First-principles data

Crystal; Symmetry; Case; Theory; Remark; Result
Ga2Al3AsSb4; Cm, No. 8; +2% strain applied along the [010] axis; HSE; -; "unit cell dimension a 22.26 Å; lattice parameter b 4.377 Å; c-axis lattice parameter 6.004 Å; volumetric mass density 4.612 g cm⁻³; average nearest-neighbor distance 2.592 Å; smallest first-neighbour distance of antimony 2.652 Å"
Ti3Zr2SSe9; P3m1, No. 156; cell parameters taken from Hf3Zr2SSe9; HSE06+D3(BJ); -; theoretical electronic band gap 0.73 eV
LaCu2O4; I4_1/a, No. 88; -; MACE-MPA-0 (machine-learned potential); -; "C44 46.78 GPa; Poisson's ratio (Voigt–Reuss–Hill average) 0.350; longitudinal sound velocity v_l (polycrystalline) 5.547 km s⁻¹; polycrystalline transverse sound velocity 2.664 km s⁻¹; elastic Debye temperature θ_D 386.4 K"
LaMnGe; P4/nmm, No. 129; -2% strain applied along the [001] axis; BEEF-vdW; -; mean atomic volume 21.5 Å³/atom
WMo3CrC5; Amm2, No. 38; -; GGA-PBEsol; -; average DOS within approximately ±0.2 eV of the Fermi level 0.231 states/eV per atom
Sc3InO; Pm-3m; -; r²SCAN; -; incompressibility 106 GPa
GeBiTe3; P2_1/m, No. 11; -; DFT-LDA; -; average DOS within approximately ±0.2 eV of the Fermi level 0.527 states/eV per atom
KTl3I4; Cmmm, No. 65; -; GGA-PBEsol; -; frequency of the lowest Γ-point optical mode (negative values denote imaginary frequencies) 15.62 1/cm
Ba2Mg2AsSbF2; P4mm; -; PET-MAD-S 1.6 (machine-learned potential); without LO-TO splitting; highest phonon wavenumber at q = 0 (without LO–TO splitting) 305 1/cm
Ga4TeSe3; P6_3mc, No. 186; +1.5% strain applied along the [1-100] axis; rev-vdW-DF2; -; theoretical electronic band gap 0.23 eV
SnPbSe2; -; ultrathin sheet; DFT-LDA; -; theoretical electronic band gap 1.30 eV
TiSSe; I2_12_12_1, No. 24; -; r²SCAN; -; conduction-band effective mass 1.21 mₑ
Ti2CoAl5; C2/m, No. 12; -; r²SCAN; -; incompressibility 125 GPa
TaMoW2Co8; P3m1, No. 156; -; PET-OMat-S (machine-learned potential); -; incompressibility 221 GPa
RbAuTeSe2; C2/c, No. 15; -; GGA-PBEsol; without LO-TO splitting; highest phonon wavenumber at q = 0 (without LO–TO splitting) 229 1/cm
Au5Pd2Zn; I4/mmm; -; MACE-MPA-0 (machine-learned potential); without LO-TO splitting; highest phonon wavenumber at q = 0 (without LO–TO splitting) 159 1/cm
Ga2Al5P4As3; R3m; +1.5% biaxial strain in the (10-10) plane; r²SCAN; -; mean atomic volume 21.9 Å³/atom
Ni2Co4Al3; P-3m1, No. 164; -; PBEsol+DMFT; -; theoretical electronic band gap 0.00 eV
Sc4PdCo3; R-3m, No. 166; -; r²SCAN; -; heat of formation -0.40 eV/atom
CaHfO3; R-3; -; r²SCAN; -; "C33 188.2 GPa; C44 61.87 GPa; Poisson's ratio (Voigt–Reuss–Hill average) 0.301; longitudinal sound velocity v_l (polycrystalline) 5.956 km s⁻¹; polycrystalline transverse sound velocity 3.179 km s⁻¹; elastic Debye temperature θ_D 444.5 K"
Ca3LaSe4; Cmmm, No. 65; -0.75% strain applied along the [010] axis; r²SCAN; -; "average DOS within approximately ±0.2 eV of the Fermi level 0.273 states/eV per atom; E_strain 0.636 meV atom⁻¹; uniaxial stress σ (positive in tension) -0.970 GPa"
Sr2Fe2BiPN; Cm; -; PBEsol+DMFT; -; theoretical electronic band gap 0.00 eV
VRuPd2; P4/mmm, No. 123; -; vdW-DF-cx; -; "average DOS within approximately ±0.2 eV of the Fermi level 0.864 states/eV per atom; average Fermi velocity 3.029 10⁵ m/s"
HfPtSe2Te2; P-3m1, No. 164; -; HSE; -; average DOS within approximately ±0.2 eV of the Fermi level 0.123 states/eV per atom